First-principles data

Within DFT (r2SCAN), BaTeS₂(100) (P4̄2₁m, No. 113) (3.6 Å thick) is found to have a surface energy of 0.45 J/m². Al₂Ni₂CoTi(112̄0) (P3m1, No. 156) (8.2 Å thick) was studied in DFT (PBE), where its mean distance to the nearest neighbour equals 2.441 Å, its distance between the film's outermost nuclei equals 6.286 Å and its shortest distance between two atoms equals 2.330 Å.